Simulation summary

Sc8Se6TeS5 in P2/m by HSE06+D3 => mean bond length at the Te site for 3-fold coordination 2.920 Å, mean bond length at the S site for 3-fold coordination 2.547 Å
VSn2TaTe8 in P2/m by r2SCAN+D3(BJ) => mean bond length at the Te site for 3-fold coordination 2.871 Å
CuNi2S5Te in Cm by r2SCAN+D3(BJ) => mean bond length at the Te site for 3-fold coordination 2.560 Å, mean bond length at the S site for 3-fold coordination 2.305 Å
S2Sb6Se6Te in Cm by HSE06+D3 => mean bond length at the Te site for 3-fold coordination 2.967 Å, mean bond length at the S site for 3-fold coordination 2.664 Å
NbSe6Sn2Te2Zr in Pm by r2SCAN+D3(BJ) => mean bond length at the Te site for 3-fold coordination 2.915 Å, mean bond length at the Se site for 3-fold coordination 2.703 Å
Hf2S4TaTe2 in Cm by r2SCAN+D3(BJ) => mean bond length at the Te site for 3-fold coordination 2.890 Å
In2Al5GaTe4S4 in Cm by HSE06+D3 => mean bond length at the Te site for 3-fold coordination 2.683 Å
Ni4SSe6Te in Cm by r2SCAN+D3(BJ) => mean bond length at the Te site for 3-fold coordination 2.521 Å, mean bond length at the S site for 3-fold coordination 2.279 Å
HfSe2TaTe4Zr in Cm by r2SCAN+D3(BJ) => mean bond length at the Te site for 3-fold coordination 2.861 Å, mean bond length at the Se site for 3-fold coordination 2.642 Å
ordered Bi3Te3.5S0.5 in Cm by r2SCAN+D3(BJ) => mean bond length at the Te site for 3-fold coordination 3.117 Å, mean bond length at the S site for 3-fold coordination 2.755 Å
NbPtSe4Sn2Te4 in P2/m by r2SCAN+D3(BJ) => mean bond length at the Te site for 3-fold coordination 2.814 Å, mean bond length at the Se site for 3-fold coordination 2.691 Å
Cr2S5TeTi in Cm by rVV10 => mean bond length at the Te site for 3-fold coordination 2.777 Å, mean bond length at the S site for 3-fold coordination 2.394 Å